amorphous InGaZnO4, In atom (bonded to 5 O; 3.81 Å from the defect) at an O vacancy holding one H (charge -1; as H on metal; the missing O was bonded to 1 In, 1 Ga and 1 Zn; nearest metals In at 1.5 Å, Ga at 1.6 Å, Ga at 2.6 Å, Ga at 3.5 Å and Ga at 3.6 Å)
functional: r²SCAN
remark: such values missed their lab check, which had only other elements; a learned potential made the glass; the structure isn't a minimum in HSE06; metals trap two of the electrons, and in HSE06 such forms are almost never as stable as charge +1
quadrupole coupling constant C_Q of ¹¹⁵In: 272 MHz
electric-field-gradient (EFG) asymmetry η: 0.41

amorphous 2:1:1 indium-gallium-zinc oxide, In atom (bonded to 5 O; 3.49 Å from the defect) at an O vacancy holding one H (charge -1; as H on metal; the missing O was bonded to 2 Ga and 1 Zn; nearest metals Ga at 1.7 Å, Ga at 1.9 Å, Zn at 2.4 Å, Ga at 2.6 Å and Ga at 3.7 Å)
functional: HSE06 on r2SCAN geometries
remark: such values missed their lab check, which had only other elements; a learned potential made the glass; the structure isn't a minimum in HSE06; metals trap two of the electrons, and in HSE06 such forms are almost never as stable as charge +1
quadrupole coupling constant C_Q of ¹¹⁵In: -354 MHz

amorphous 4:2:3 indium-gallium-zinc oxide, In atom (bonded to 6 O; 3.96 Å from the defect) at an O vacancy holding one H (charge +1; as H on metal; the missing O was bonded to 1 In, 1 Ga and 1 Zn; nearest metals Ga at 1.8 Å, In at 2.1 Å, Zn at 2.4 Å, In at 3.2 Å and Zn at 3.3 Å)
functional: HSE06 on r2SCAN geometries
remark: such values missed their lab check, which had only other elements; a learned potential made the glass
quadrupole coupling constant C_Q of ¹¹⁵In: -113 MHz

amorphous indium zinc oxide with an atomic In:Zn ratio of 1:1, In atom (bonded to 5 O; 2.83 Å from the defect) at interstitial H (charge -1; as H on metal; nearest metals Zn at 1.7 Å, Zn at 1.8 Å, In at 2.8 Å, Zn at 2.9 Å and Zn at 3.1 Å)
functional: HSE06 on r2SCAN geometries
remark: such values missed their lab check, which had only other elements; a learned potential made the glass; usually not the lowest form at this charge; the sign means little, as η is near 1
quadrupole coupling constant C_Q of ¹¹⁵In: -182 MHz